bare W(110) surface, surface W atom (bonded to 10 W, and to N of the adsorbate; 0.1 Å above the adsorbate-free surface's top heavy atom; one of 2 alike) beside intact adsorbed N2, at a coverage of 0.88/nm²; r2SCAN+rVV10; shortest W–W bond length: 2.70 angstrom; longest W–W bond length: 3.19 angstrom; substrate–adsorbate bond distance d(W–N): 2.06 angstrom